Computed values

Calculations on tetragonal Li2NaPSe4 in I-42m, #121 with r2SCAN meta-GGA yield an average electron effective mass of 0.57 mₑ.
With r²SCAN+rVV10 shifted to the HSE06 gap, we obtain for orthorhombic Ag2BaS4Zr in I222, #23 a calculated onset–gap separation (E_onset − E_gap) of 0.31 eV, an E_onset (direct absorption, α = 10/μm) of 2.96 eV, a direct absorption coefficient at 589 nm of 2.9 per μm and a theoretical maximum power conversion efficiency of a 0.5 μm thick solar cell from direct absorption of 19.3 %.
With r²SCAN+U, we obtain for monoclinic H4Ni5O12V2 in C2/m, #12 a m*_DOS (electrons) of 6.5 mₑ, a N_c at 300 K of 4.2e+20 per cm³, a gap to the next-higher conduction band in the same spin channel of 0.01 eV, an energy offset to the CBM of the other spin channel of 0.09 eV, a m_h of 4.5 mₑ and a hole DOS mass m_dh of 4.5 mₑ.
Calculations on hexagonal CoIn3Sr2 in P63/mmc, #194 with r2SCAN meta-GGA yield a DOS at E_F of 0.52 per eV per atom.